Calculated properties

At the WC level, a Nb(Cd) center in zincblende CdTe (6.25% Nb) (remark: doubtful: the moment doesn't fit the electron count, so bands are partly filled on this k-mesh) shows a total spin moment per cell of 2.75 μ_B and a highest spin magnetic moment among all atomic sites of 1.554 μ_B.